First-principles data

## ordered Nb0.5Ta0.5Co3 [P4/mmm, tetragonal]
SevenNet-l3i5 (machine-learned potential) results
bulk modulus B: 232 GPa

## ordered Mg0.5Cd0.25Zn0.25Se [Pm, monoclinic]
PBE results
bulk modulus B: 47 GPa

## Al3Cu [P-3m1, trigonal]
EAM (force field) results
bulk modulus B: 84 GPa

## LaLuO8Ta2 [C2, monoclinic]
MACE-MPA-0 (machine-learned potential) results
bulk modulus B: 144 GPa

## ordered HfSn0.5Ge0.5O4 [Immm, orthorhombic]
PBEsol results
bulk modulus B: 215 GPa

## SnGe2WO8 [Cmm2]
PET-MAD-S 1.6 (machine-learned potential) results
bulk modulus B: 196 GPa

## MgIn3 [Pm-3m]
PBE results
bulk modulus B: 36 GPa

## MgHgS2 [R3m]
PET-OMAD-S (machine-learned potential) results
bulk modulus B: 57 GPa